Calculated properties

DFT-PBEsol run on RbCsS2 (No. 26) finished: low-frequency dielectric constant = 8.4
DFT-r2SCAN run on Na2GeMoN4 (I-4), +0.8% uniaxial strain along [001] finished: low-frequency dielectric constant = 12.4
DFT-PBEsol run on Al4In3P7 (No. 160), +3.6% [1-100] uniaxial strain finished: low-frequency dielectric constant = 12.0
r2SCAN+D3(BJ) run on Ca2H2BrI (No. 99), lattice fixed to that of Sr2H2BrI finished: low-frequency dielectric constant = 14.8